Simulation summary

compound	space group	case	measured	functional	remark	calculated VBM–CBM gap [eV]
NaMgSb	P4/nmm	-3.6% isotropic strain within the (001) plane	-	PBE0@PBE	-	2.1
Sr2GaTaO6	I4/m	-	-	hybrid DFT (HSE06)	-	5.7
Mg3ZnS4	Cmmm	-	-	hybrid DFT (HSE06)	-	2.3
InAl₂GaAs₃Sb	Cm	ordered Cm structure with 54% unlike-atom pairs	-	hybrid DFT (HSE06)	-	1.4
BiSb₅Te₉	-	2D form, +2% uniaxial strain along the shortest lattice vector	-	PBE+D3(BJ)	-	0.6
GeSi₂N₄	Imma	-	-	PBEsol+D3(BJ)	-	1.9
PbAl₂HfO₆	R32	-	-	GLLB-SC	-	4.2
calcite-type GaBO₃	-	-2.4% isotropic strain within the (0001) plane	-	GLLB-SC	-	7.2
ScAlNb2O8	Cm	-	-	DFT (r2SCAN)	-	3.7
ordered AlSe₀.₅S₀.₅	P6̄m2	-	-	GW (G₀W₀@PBE)	-	2.2
ordered GeS₀.₅Se₁.₅	C2	-	-	WC	-	1.5
LiAuCl₂	R3̄m	-	-	HSE06+D4	-	2.3
Sc₈InGaAl₂N₁₂	P1̄	-	-	hybrid DFT (HSE06)	-	1.9
LaLuO₃	P3m1	+1.6% [0001] uniaxial strain	unstrained LaLuO3 (perovskite, Pnma): optical gap = 5.6 eV	HSE06@PBE	-	6.0
PbHg₂SeTe₂	Imm2	-	-	PW91	-	0.4
MgLu2S4	Fd-3m	started as Fd-3m	-	PBE+D3	-	1.7
Sn2AsI	R-3m	at 6 GPa	-	DFT (LDA)	-	0.0
Ta₂O₅	Cmmm	-1.5% isotropic strain within the (010) plane	unstrained Ta2O5 (phase not stated): band gap = 4.2 eV (300 K)	LAK	-	3.1
Cd₃SSeTe	P3m1	-	-	B3LYP	-	1.1
SbInSeTe₂	-	2D form	-	hybrid DFT (HSE06)	-	1.0
ordered Zr₀.₇₅Ti₀.₂₅O₂	Amm2	-	-	DFT (r2SCAN)	-	3.2
NaAuCl₂	P4/mmm	-	-	DFT (LDA)	-	0.0
Fe₃CoNi₂	P4/mmm	+2% biaxial strain in (001), no Poisson relaxation	-	DFT (PBE)	-	0.0
LiMnPO₄	Pnma	-	-	DFT (PBEsol)	not the ground state	2.0
ordered Mg₀.₅Hg₀.₅Se	P3m1	-	-	HSE06@PBE	-	1.0
Ga₆TeSe₂S₃	-	2D form, +1.6% uniaxial strain along the shortest lattice vector, other dimensions fixed	-	HSE06@PBE	-	2.5
NiHgAl4	R-3m	-2% biaxial strain in the (0001) plane	-	DFT (PBEsol)	-	0.0
ordered InSe₀.₅S₀.₅	P6̄m2	-	-	GW (G₀W₀@PBE)	-	1.1
Cd₆S₂Se₃Te	P31m	+1.2% [0001] uniaxial strain	-	HSE06@PBE	-	1.6
NaLiS2	P63/mmc	+2.25% biaxial strain in the (0001) plane	-	DFT (PBE)	-	1.0
B6N5P	P-62m	at 4.5 GPa	-	GFN1-xTB (tight binding)	-	0.5
CaSrZr2O6	P4/mmm	-	-	HSE06@PBE	-	5.2